DFT results

Task: estimate the PBEsol ΔSCF on r2SCAN+rVV10 geometries result for a C atom (bonded to 2 H, N and C) of intact adsorbed BuNH2 on hydroxylated m-HfO2(-111) with terminal and bridging OH coverages of 2.3 and 2.3 nm⁻² (areal coverage of 0.76 per square nanometer) (remark: not checked against measurements).
Answer: core-level C 1s binding-energy shift (relative to C bonded to 2 H, N and C in gaseous BuNH2) -0.29 eV

Task: estimate the r2SCAN ΔSCF on r2SCAN+rVV10 geometries result for a C atom (bonded to 3 H and C) of intact adsorbed MeCHO on bare Mo(110) slab (areal coverage of 0.89 per square nanometer) (remark: not checked against measurements).
Answer: core-level C 1s binding-energy shift (relative to C bonded to 3 H and C in gaseous MeCHO, after adding the adsorbate-free surface's work function) -2.15 eV, initial-state part of the C 1s shift (relative to C bonded to 3 H and C in gaseous MeCHO, after adding the adsorbate-free surface's work function) 0.44 eV and final-state (screening) part of the C 1s shift (relative to C bonded to 3 H and C in gaseous MeCHO, after adding the adsorbate-free surface's work function) -2.59 eV

Task: estimate the PBEsol ΔSCF on r2SCAN+rVV10 geometries result for a C atom (in CH3; bonded to 3 H, and to 3 Ru of the surface) of reacted Hf(MeCp)2Me(OMe) (split into C13H17HfO (on Ru) and CH3 (on Ru)) on bare Ru(0001) slab (areal coverage of 0.63 per square nanometer) (remark: not checked against measurements; other products may be lower).
Answer: core-level C 1s binding-energy shift (relative to C bonded to 3 H and Hf in gaseous Hf(MeCp)2Me(OMe), after adding the adsorbate-free surface's work function) 1.23 eV

Task: estimate the HSE06 ΔSCF on r2SCAN+rVV10 geometries result for a C atom (in C3H7ClSi; bonded to 3 H and C) of the adsorbed product of the step O-Si(nPr)Cl2* + H → O-Si(nPr)Cl* + HCl (earlier: Si(nPr)Cl3 binds at O-H and loses Cl as HCl) on (101) surface of α-cristobalite SiO2 with a single-silanol density of 4.9 nm⁻² (areal coverage of 0.61 per square nanometer) (remark: not checked against measurements; the product may have lower forms).
Answer: core-level C 1s binding-energy shift (relative to C bonded to 3 H and C in gaseous Si(nPr)Cl3) -0.66 eV

Q: What does PBEsol ΔSCF on r2SCAN+rVV10 geometries give for a C atom (bonded to H, O and 2 C) of intact adsorbed AlMe2(OiPr) on 0.25 ML O(fcc)/Ir(111)-(2×2) (areal coverage of 0.98 per square nanometer) (remark: not checked against measurements; at best metastable, as a reacted form is lower)?
A: The core-level C 1s binding-energy shift (relative to C bonded to H, O and 2 C in gaseous AlMe2(OiPr), after adding the adsorbate-free surface's work function) is -0.94 eV.

Q: What does r2SCAN ΔSCF on r2SCAN+rVV10 geometries give for a C atom (bonded to 3 H and In; one of 3 alike) of intact adsorbed InMe3 on MgO(100) (clean surface) (areal coverage of 0.71 per square nanometer) (remark: not checked against measurements)?
A: The ΔBE(C 1s) vs. C bonded to 3 H and In in InMe3(g) is -1.35 eV, the initial-state part of the C 1s shift (relative to C bonded to 3 H and In in gaseous InMe3) is -0.38 eV and the final-state (screening) part of the C 1s shift (relative to C bonded to 3 H and In in gaseous InMe3) is -0.97 eV.

Q: What does r2SCAN ΔSCF on r2SCAN+rVV10 geometries give for a C atom (in C5H3F6O2; bonded to H and 2 C) of reacted hexafluoroacetylacetone (enol) (turned into C5H3F6O2 (with H from the slab, on Si)) on Si0.5Ge0.5(100)-(2×1), with one H on each dimer atom (coverage 0.82 per nm²) (remark: not checked against measurements; one random arrangement of the alloy; other products may be lower)?
A: The C 1s XPS chemical shift with respect to gaseous hfacH (C bonded to H and 2 C) is -2.31 eV, the initial-state part of the C 1s shift (relative to C bonded to H and 2 C in gaseous Hhfac) is -0.92 eV and the final-state (screening) part of the C 1s shift (relative to C bonded to H and 2 C in gaseous Hhfac) is -1.39 eV.

Q: What does r2SCAN ΔSCF on r2SCAN+rVV10 geometries give for a C atom (in CH3O2S; bonded to 3 H and S) of reacted MeSO3H (split into CH3O2S (on W) and OH (on W)) on bare W(110) (coverage 0.88 per nm²) (remark: not checked against measurements; other products may be lower)?
A: The core-level C 1s binding-energy shift (relative to C bonded to 3 H and S in gaseous MeSO3H, after adding the adsorbate-free surface's work function) is -2.04 eV, the initial-state part of the C 1s shift (relative to C bonded to 3 H and S in gaseous MeSO3H, after adding the adsorbate-free surface's work function) is 0.47 eV and the final-state (screening) part of the C 1s shift (relative to C bonded to 3 H and S in gaseous MeSO3H, after adding the adsorbate-free surface's work function) is -2.51 eV.

Task: estimate the HSE06 ΔSCF on r2SCAN+rVV10 geometries result for a C atom (in CH3; bonded to 3 H, and to Si of the surface) of reacted CH2 (turned into CH3 (with H from the slab, on Si)) on silicon (100) surface in the 2×1 reconstruction with one hydrogen atom bonded to each dimer atom (areal coverage of 0.85 per square nanometer) (remark: not checked against measurements; other products may be lower).
Answer: ΔBE(C 1s) vs. gas-phase CH4 (reference C bonded to 4 H) -2.07 eV

Task: estimate the PBEsol ΔSCF on r2SCAN+rVV10 geometries result for a C atom (bonded to 3 H and C) of intact adsorbed acetic acid on pristine (0001) facet of α-phase Al2O3 (areal coverage of 0.73 per square nanometer) (remark: not checked against measurements; at best metastable, as a reacted form is lower).
Answer: ΔBE(C 1s) vs. C bonded to 3 H and C in AcOH(g) -0.43 eV

Task: estimate the HSE06 ΔSCF on r2SCAN geometries result for a substitutional nitrogen impurity paired with a substitutional nitrogen impurity in cubic diamond (C) (charge 0, atom: C with 1 N at 1.45 Å and 3 C at 1.52 to 1.55 Å, 1.4 Å from the defect) (remark: such values missed their lab check).
Answer: C 1s core-level shift relative to the perfect crystal 0.74 eV

Task: estimate the RPBE ΔSCF on r2SCAN+rVV10 geometries result for a C atom (bonded to 3 H and Si; one of 3 alike) of intact adsorbed SiMe3(NMe2) on TiSi2(001) (Strukturbericht C54, clean surface) (areal coverage of 0.64 per square nanometer) (remark: not checked against measurements; the thin slab distorts; the surface is metastable, as it has a lower form; a bond of the surface opens; the hole is probably overscreened in this small cell; a charge-transfer final state, so the main line may lie higher).
Answer: C 1s core-level shift vs. C bound to 3 H and Si in gas-phase DMATMS after adding the work function of the adsorbate-free surface -0.49 eV

Task: estimate the r2SCAN ΔSCF on r2SCAN+rVV10 geometries result for a C atom (bonded to H, 2 C and Ru; one of 4 alike) of intact adsorbed tricarbonyl(1,3-cyclohexadiene)ruthenium on bare Cu(111) slab (areal coverage of 1.14 per square nanometer) (remark: not checked against measurements; at best metastable, as a reacted form is lower; a charge-transfer final state, so the main line may lie higher).
Answer: core-level C 1s binding-energy shift (relative to C bonded to H, 2 C and Ru in gaseous Ru(chd)(CO)3, 1.43, 1.51 and 2.22 Å from its heavy neighbours, after adding the adsorbate-free surface's work function) -0.52 eV and final-state (screening) part of the C 1s shift (relative to C bonded to H, 2 C and Ru in gaseous Ru(chd)(CO)3, 1.43, 1.51 and 2.22 Å from its heavy neighbours, after adding the adsorbate-free surface's work function) -1.87 eV

Q: What does PBEsol ΔSCF on r2SCAN+rVV10 geometries give for a C atom (bonded to 3 H and C) of intact adsorbed acetic acid on RuAl(110) (clean surface) (areal coverage of 1.00 per square nanometer) (remark: not checked against measurements)?
A: The C 1s XPS chemical shift vs. C bonded to 3 H and C in AcOH vapor with the adsorbate-free substrate's work function added is -1.70 eV.

Q: What does PBEsol ΔSCF on r2SCAN+rVV10 geometries give for a C atom (bonded to H and 2 N; C-N 1.32 to 1.34 Å) of intact adsorbed 1,2,4-triazole on bare TiN(100) (coverage 0.86 per nm²) (remark: not checked against measurements; a charge-transfer final state, so the main line may lie higher)?
A: The core-level C 1s binding-energy shift (relative to C bonded to H and 2 N in gaseous triazole, 1.32 and 1.34 Å from its heavy neighbours, after adding the adsorbate-free surface's work function) is -3.16 eV.